DFT results

r²SCAN gives Sb-121 Moessbauer spectrometry of monoclinic Ca2YSbO6 (Pc, #7) an isomer shift against InSb (Sb) of 8.26 mm/s, a quadrupole coupling (Sb) of 1.61 mm/s, a field gradient Vzz (Sb) of -3.67 ×10²¹ V/m² and a field gradient's asymmetry (Sb) of 0.50.
r²SCAN predicts that Sc5Ag3 (P63/mcm) has a nearest neighbours (Sc–Sc) of 2.80 Å and a nearest neighbours (Sc–Ag) of 2.92 Å.
r²SCAN predicts that monoclinic RbMo2PoO8 (C2/c, #15) has a site moments (Mo) of 0.20 μB and a site moments (Po) of 0.04 μB.
r²SCAN gives tetragonal Sr-Rh-Au compound Sr4RhAu (P4/mmm, #123) (remark: metallic, and in good metals electrons carry most of the heat) a bulk over shear modulus of 2.73, a longitudinal sound speed of 2.98 km/s, a transverse sound speed of 1.48 km/s, a mean sound speed of 1.66 km/s, a Debye temperature of 152 K and a minimum lattice thermal conductivity of 0.31 W/(m K).
r²SCAN predicts that SrPtAl2 (Cmcm) has a volume of 22.3 Å³/atom.
r²SCAN gives NbAlB4 (Immm) a quadrupole coupling size (Al) of 5.12 MHz, a highest NQR line (Al) of 1.43 MHz, a field gradient Vzz (B) of 0.94 ×10²¹ V/m², a field gradient's asymmetry (B) of 0.38, a quadrupole coupling size (B) of 0.926 MHz and a highest NQR line (B) of 0.474 MHz.
r2SCAN+U predicts that monoclinic copper manganese fluoride CuMn2F9 (C2/m, #12) has a states at the Fermi level of 0.008 per eV per atom.
r²SCAN gives orthorhombic lanthanum yttrium silicide LaY2Si4 (Immm, #71) a plasma frequency of 3.11 eV, a rms Fermi velocity of 4.74 ×10⁵ m/s, a resistivity times mean free path of 27.2 ×10⁻¹⁶ Ω m², a lowest plasma frequency of 2.07 eV, a highest plasma frequency of 4.10 eV and a resistivity times mean free path along best axis of 15.2 ×10⁻¹⁶ Ω m².
r2SCAN+rVV10 gives monoclinic Dy(OH)2Cl (P21/m, #11) an electrons per atom (filled shells, Dy 5d) of 1.2, a band centre from the valence band top (filled shells, Dy 5d) of -2.82 eV, an electrons per atom (filled shells, O 2p) of 4.9, a band centre from the valence band top (filled shells, O 2p) of -2.77 eV, an electrons per atom (filled shells, H 1s) of 0.3 and a band centre from the valence band top (filled shells, H 1s) of -5.51 eV.
r²SCAN predicts that Y2B5 (C2/c) has a plasma frequency of 2.01 eV, a rms Fermi velocity of 3.24 ×10⁵ m/s, a resistivity times mean free path of 41.9 ×10⁻¹⁶ Ω m², a lowest plasma frequency of 1.88 eV, a highest plasma frequency of 2.14 eV and a resistivity times mean free path along best axis of 37.0 ×10⁻¹⁶ Ω m².
r²SCAN gives tetragonal Ir-Ag-In compound IrAgIn4 (I4/mcm, #140) a mean Bader basin volume (Ir) of 22.3 Å³, a mean Bader basin volume (Ag) of 19.6 Å³ and a mean Bader basin volume (In) of 21.3 Å³.
r2SCAN+U gives monoclinic titanium tungsten oxide TiWO4 (P2/m, #10) a hole mass (at 15° from a) of 1.3 m_e, a hole mass (at 15° from the normal to the ab plane) of 2.3 m_e and a hole mass (along b) of 2.9 m_e.
r²SCAN gives ThRuAl (Pnma) an interband ε2 (3 eV) of 20 and an interband ε2 (5 eV) of 11.
r²SCAN gives monoclinic lithium zirconium sulfide Li2ZrS3 (C2/m, #12) an energy above hull of 0.0 meV/atom, a cohesive energy of 4.68 eV/atom and a density of 3.09 g/cm³.
r²SCAN gives rhombohedral Ca-La-Pt compound Ca2La2Pt3 (R-3m, #166) a nearest neighbours (La–Pt) of 2.97 Å and a nearest neighbours (Ca–Pt) of 3.04 Å.
r2SCAN + SOC gives rhombohedral CsK(BH4)2 (R-3m, #166) a valence spin splitting of 0.00 meV, a valence spin splitting coefficient α of 0.00 eV Å, a conduction spin splitting of 0.00 meV and a conduction spin splitting coefficient α of 0.00 eV Å.
r2SCAN+U gives Ba2Gd2Co4O11 (P2/m) a bulk modulus of 148 GPa.
r2SCAN+rVV10 gives Ca4SbAsN (Cmcm) a volume of 24.4 Å³/atom.
r2SCAN shifted to the HSE06 gap + SOC predicts that monoclinic KBiP4O12 (P21, #4) has an onset of direct absorption at 1 per μm of 5.34 eV, a theoretical onset above band gap of 0.03 eV, an onset of direct absorption at 10 per μm of 5.43 eV, a direct absorption at 589 nm of 0.00 per μm and an efficiency of an ideal solar cell 0.5 μm thick by direct absorption of 0.0 %.
r²SCAN predicts that orthorhombic Cr-Mn-Ir compound Cr5MnIr6 (Immm, #71) has a volume of 13.6 Å³/atom.
r²SCAN gives orthorhombic barium chromium nitride Ba2CrN3 (Cmce, #64) a states at the Fermi level of 0.14 per eV per atom.
r²SCAN gives monoclinic potassium uranium vanadium oxide KUVO6 (P21/c, #14) an electrons per atom (filled shells, V 3d) of 2.9, a band centre from the valence band top (filled shells, V 3d) of -3.34 eV, an electrons per atom (filled shells, O 2p) of 4.6 and a band centre from the valence band top (filled shells, O 2p) of -2.27 eV.
r²SCAN gives Rh2VIn (P4/mmm) a shear modulus of 79.5 GPa, a Young's modulus of 210 GPa, a Poisson ratio of 0.32, a density of 10.2 g/cm³, a hydrostatic bulk modulus of 194 GPa and a universal anisotropy index of 0.50.
r²SCAN predicts that rhombohedral Ca-Y-Rh compound Ca3YRh8 (R3m, #160) has an absorption of a small sphere in water (400 to 700 nm) of 17 μm²/μm³ and an absorption of a small sphere in water (700 to 1350 nm) of 2.6 μm²/μm³.